Calculated properties

We ran HSE06-D3(BJ)//r²SCAN+rVV10 on the etch step (*N)2(*NH)SiF + HF(g) → (*N)(*NH)SiF2 + *NH (HF breaking the Si-N back bond (to *N)) on a-Si3N4 with coverages of 4.3 nm⁻² for F and 4.3 nm⁻² for NH (central Si with r(Si–F) = 1.59 Å and r(Si–N) = 1.69, 1.80, 1.84 Å before reaction, scissile bond 1.80 Å, A_cell = 1.16 nm²) (remark: not checked against measurements; a ligand bridges two atoms, which the equation doesn't show; its edge-sharing tetrahedra may be unusually reactive; one patch of a glass that a learned potential made; one site of one small amorphous model; the surface is metastable, as it has a lower form) and found that its reaction energy (from the separated reactants to the product) is -0.27 eV. When the reaction TiCp2* + H* → Ti(Cp)* + CpH* on Si-terminated C49-TiSi2(021) (axes a < c < b) is calculated with RPBE//rev-vdW-DF2 (remark: this method puts whole depositions too far uphill; the surface itself rearranges), the reaction energy (each species adsorbed separately) is -0.79 eV. When the reaction Ni(CH3CH(CH3)NC(CH3)NC(CH3)CH3)* → Ni* + CH3CH(CH3)NC(CH3)NC(CH3)CH3* on Al-terminated Ni2Al3(10-11) is calculated with optB88-vdW//rev-vdW-DF2 (remark: this method puts whole depositions too far uphill), the reaction energy (each species adsorbed separately) is -0.16 eV. We ran rev-vdW-DF2 on CHCN* → CH* + CN* on Co/Si-terminated CoSi2(110) (remark: not checked against measurements) and found that its reaction energy (each species adsorbed separately) is 0.31 eV. We ran rev-vdW-DF2//r²SCAN+rVV10 on the etch step *Ir + *OH + HF(g) → *Ir-F + H2O(g) (HF turning OH into H2O; once the site has reacted with 1 HF) on clean (110) surface of IrO2 (in-plane supercell area: 1.20 nm2) (remark: not checked against measurements; a structure isn't fully relaxed; its electronic state is in doubt; other bonds change too) and found that its reaction energy (from the separated reactants to the separated products) is 1.33 eV. When the reaction CH3CCHC* → CH2CCHC* + H* on Al/Cu-terminated θ-CuAl2(101) is calculated with rev-vdW-DF2 (remark: not checked against measurements), the reaction energy (each species adsorbed separately) is 0.70 eV. When CHCCHCHCCH* → CHCCHCHCC* + H* on Rh(100) is calculated with rev-vdW-DF2 (remark: not checked against measurements), the reaction energy (each species adsorbed separately) is 0.07 eV. We ran HSE06-D3(BJ)//r²SCAN+rVV10 on the ligand transfer F* + Ga(NMe2)3 → NMe2* + GaF(NMe2)2, which hands NMe2 to a top In atom (originally bonded to 3 O and 3 F) on fluorinated (111)-oriented slab of bixbyite In2O3 with 3.4 × 10¹⁴ fluorine atoms per cm² (in-plane supercell area: 1.78 nm2) (remark: not checked against measurements; its electronic state is in doubt) and found that its reaction energy (from the separated reactants to the adsorbed products, before desorption) is -1.32 eV. When the reaction H* + H* → H2(g) (recombinative desorption) at two top atoms that face each other across a trough (Ge-H and Ge-H) on H-covered Ge(110) (1.36 nm² cell) is calculated with r²SCAN+rVV10 (remark: not checked against measurements), the reaction energy (to the separated products) is 1.65 eV, the reaction energy (to the adsorbed products, before desorption) is 1.63 eV and the desorption energy of the gaseous product is 0.02 eV. We ran rev-vdW-DF2 on H2O* → OH* + H* on Mo(110) precovered with 8.9 Cl/nm² (periodic surface cell of 1.12 square nanometres) (remark: not checked against measurements; the layer rearranges into a higher form than its reference, and a lower one may exist) and found that its reaction energy (each species adsorbed separately) is -0.73 eV. We ran RPBE//rev-vdW-DF2 on the reaction NiCl2* + Si* → NiCl* + SiCl* on Ni/Si-terminated NiSi(010) (axes b < a < c) (remark: this method puts whole depositions too far uphill) and found that its reaction energy (each species adsorbed separately) is -0.69 eV. When the ligand transfer F* + B(OCH3)3 → OCH3* + BF(OCH3)2, which hands OCH3 to a top Hf atom (originally bonded to 5 F and 3 O) on F-covered monoclinic HfO2(-111), 18.3 F atoms/nm² (in-plane supercell area: 1.31 nm2) is calculated with RPBE//r²SCAN+rVV10 (remark: not checked against measurements; other bonds change too; the product has a lower form; the starting site has a lower form; the surface is metastable, as it has a lower form), the reaction energy (from the separated reactants to the separated products) is 0.14 eV and the desorption energy of the gaseous product is -1.29 eV. When the reaction Al(CH3)3Cl* + NiCl* → Al(CH3)2Cl* + Ni(CH3)Cl* on Al-terminated NiAl(100) is calculated with optB88-vdW//rev-vdW-DF2 (remark: this method puts whole depositions too far uphill; a bond is so stretched that an adsorbate may be little more than its pieces), the reaction energy (each species adsorbed separately) is -0.64 eV. We ran rev-vdW-DF2 on the cleavage of cyclo[CH(SiH2)CHCHCHCH]* to cyclo[CH(SiH)CHCHCHCH]* + H* on HfSi(210), Si termination, with axis lengths b < c < a (remark: not checked against measurements) and found that its reaction energy (each species adsorbed separately) is 0.01 eV. When the reaction Ga(CH3)2* + H* → GaCH3* + CH4(g) (elimination from an adsorbed fragment; the group's CH3 leaves with the other site's H) at the two atoms of one dimer (Ge-Ga(CH3)2 and Ge-H) on otherwise hydrogen-terminated Si(001)-2×1 surface (computational cell spanning 2.36 nm^2) is calculated with r²SCAN+rVV10 (remark: not checked against measurements), the reaction energy (to the separated products) is 0.61 eV, the reaction energy (to the adsorbed products, before desorption) is 0.42 eV and the desorption energy of the gaseous product is 0.19 eV. When H abstraction from adsorbed AlH2Cp, giving adsorbed AlHCp and adsorbed H, on Al/Ru-terminated RuAl(110) is calculated with optB88-vdW//rev-vdW-DF2 (remark: this method puts whole depositions too far uphill; an adsorbate's ring lies on the surface, and has nearly left its metal), the reaction energy (each species adsorbed separately) is 0.10 eV. When the etch step PF3(g) → F (on 1 Al) + PF2 (on 2 Al and 1 O) (PF3 breaking its P-F bond) on bare α-Al2O3(1-102) slab (lateral cell size: 1.22 nm²) is calculated with RPBE//r²SCAN+rVV10 (remark: not checked against measurements), the reaction energy (from the separated reactants to the product) is -0.99 eV. We ran HSE06-D3(BJ)//r²SCAN+rVV10 with a CCSD(T) cluster correction on the reaction O-H* + O-InMe2* → (O)2InMe* + CH4 (later ligand exchange; following O-H* + InMe3 → O-InMe2* + CH4; the grafted In is bonded to one O and one OH of the surface) on OH-functionalized Si(100)-(2×1) with one OH/H pair on each dimer, identically oriented throughout the row (computational cell spanning 1.18 nm^2) (remark: not checked against measurements) and found that its reaction energy (to the separated products) is 0.04 eV, its reaction energy (to the adsorbed products, before desorption) is -0.17 eV and its desorption energy of the gaseous product is 0.21 eV. We ran RPBE//rev-vdW-DF2 on the H-elimination step cyclo[CCHCHCH(O)CHCH]* → cyclo[CCCHCH(O)CHCH]* + H* on an Ir(100) slab (remark: not checked against measurements) and found that its reaction energy (each species adsorbed separately) is -0.07 eV. We ran rev-vdW-DF2 on r²SCAN+rVV10 geometries on the reaction Si-O + HF → Si-F + H-O of one molecule with one Si-O bond in a-Na2Si2O5 (one bond chosen as representative, 1.61 Å long, coordination 4 O at the attacked Si and 2 Si at the leaving O, angle at that O 162°) (remark: the same calculation in r2SCAN+rVV10 missed its lab check on reaction energies; a learned potential made the glass; other bonds change too; the search is unsure in glasses with a metal) and found that its reaction energy (from the free gas and the empty glass, negative if favourable) is 0.00 eV. We ran rev-vdW-DF2 on the reaction Mo(Cp)* → Mo(cyclo[CCHCHCHCH])* + H* on Si-terminated Mo5Si3(110) (remark: this method puts whole depositions too far uphill) and found that its reaction energy (each species adsorbed separately) is 0.58 eV. When the surface reaction HfH(NH2)Cl2_ads → Hf(NH2)Cl2_ads + H_ads on HfN(100), Hf/N termination is calculated with r²SCAN+rVV10//rev-vdW-DF2 (remark: this method puts whole depositions too far uphill), the reaction energy (each species adsorbed separately) is 1.01 eV. We ran rev-vdW-DF2 on the step CH4* → CH3* + H* on CH3-precovered IrAl(110) (Al/Ir termination, 7.8 CH3 nm⁻²) (periodic surface cell of 1.02 square nanometres) (remark: not checked against measurements) and found that its reaction energy (each species adsorbed separately) is 1.23 eV. We ran HSE06-D3(BJ)//r²SCAN+rVV10 on the reaction O-InEt2* + H2O → O-InEt(OH)* + C2H6 (co-reactant's ligand exchange; following O-H* + InEt3 → O-InEt2* + C2H6; the grafted In is bonded to two O of the surface) on a-InGaZnO4 slab with a surface OH concentration of 6.9 per nm² (computational cell spanning 1.16 nm^2) (remark: not checked against measurements; one patch of a glass that a learned potential made; other bonds change too) and found that its reaction energy (from the separated reactants to the separated products) is -0.46 eV, its reaction energy (from the separated reactants to the adsorbed products, before desorption) is -0.82 eV and its desorption energy of the gaseous product is 0.36 eV. We ran HSE06-D3(BJ)//r²SCAN+rVV10 on the ligand transfer F* + Al(NMe2)3 → NMe2* + AlF(NMe2)2, which hands NMe2 to a top Li atom (originally bonded to 5 F) on LiF(100) (in-plane supercell area: 1.18 nm2) (remark: not checked against measurements; a surface atom is also pulled from its site; the product has a lower form) and found that its reaction energy (from the separated reactants to the separated products) is 2.57 eV and its desorption energy of the gaseous product is 2.35 eV. We ran RPBE//r²SCAN+rVV10 on the ligand transfer F* + Zn(CH3)2 → CH3* + ZnF(CH3), which hands CH3 to a top Ga atom (originally bonded to 3 F and 2 O) on fluorinated β-Ga2O3(010), with 11.6 F per nm² (1.37 nm² cell) (remark: not checked against measurements; the product has a lower form; the surface is metastable, as it has a lower form) and found that its reaction energy (from the separated reactants to the separated products) is 0.46 eV and its desorption energy of the gaseous product is 0.70 eV. We ran optB88-vdW//rev-vdW-DF2 on SiCl2F(ads) → SiCl2(ads) + F(ads) on clean Si-terminated ZrSi2(021), axes c < a < b (remark: not checked against measurements) and found that its reaction energy (each species adsorbed separately) is -0.05 eV. We ran rev-vdW-DF2//r²SCAN+rVV10 on the reaction F* + SiMe3* → SiMe3F (ligand's removal by a reducing agent's fragment; following SiMe3F → SiMe3* + F*; the grafted Si is bonded to three Co of the surface) on bare Co(0001) (0.84 nm² cell) (remark: not checked against measurements) and found that its reaction energy (to the separated products) is -0.01 eV. We ran r²SCAN+rVV10//rev-vdW-DF2 on the decomposition of *SiHCH3 to *CH3 and *SiH over ScSi(010) terminated by both Sc and Si (lattice constants c < a < b) (remark: not checked against measurements) and found that its reaction energy (each species adsorbed separately) is -0.38 eV. When the conversion of adsorbed CH2CHCH2 and adsorbed oxygen into adsorbed CH2CHCH and adsorbed OH on Pt(111) is calculated with RPBE//rev-vdW-DF2 (remark: not checked against measurements), the reaction energy (each species adsorbed separately) is 0.15 eV. We ran optB88-vdW//rev-vdW-DF2 on *Si3H8 decomposition to *SiH3SiH2 + *SiH3 over the Si-terminated (10-12) facet of TaSi2 already covered by 7.9 Br adatoms per nm² (periodic surface cell of 1.53 square nanometres) (remark: not checked against measurements; the surface itself rearranges; an adsorbed state may be short-lived; it may split as it lands; the layer has a lower arrangement that the search missed; may include a further rebuilding of the surface) and found that its reaction energy (each species adsorbed separately) is 1.53 eV. We ran rev-vdW-DF2//r²SCAN+rVV10 on the reaction F* + H* → HF(g) (recombinative desorption) at two top atoms that face each other across a trough (Ge-F and Sn-H) on otherwise hydrogen-terminated Ge(110) surface (1.36 nm² simulation cell) (remark: not checked against measurements) and found that its reaction energy (to the separated products) is 1.31 eV, its reaction energy (to the adsorbed products, before desorption) is 0.88 eV and its desorption energy of the gaseous product is 0.43 eV.